Simulation summary

Formula & Symmetry & Theory & Mixing energy relative to MgTiO$_3$ and MgZrO$_3$ in the R3c structure [meV atom⁻¹] \\
\hline
Mg$_2$ZrTiO$_6$ & R3 & RPA@r2SCAN & 15.33 \\